Calculations on the iron iridium germanide FeIr2Ge4 in C2/m with DFT (r2SCAN) yield a stiffness matrix element C44 of 65.8 GPa, a stiffness matrix element C55 of 66.2 GPa, a stiffness matrix element C66 of 52.7 GPa, a stiffness matrix element C15 of -19.5 GPa, a stiffness matrix element C25 of -11.6 GPa and a stiffness matrix element C35 of 17.3 GPa.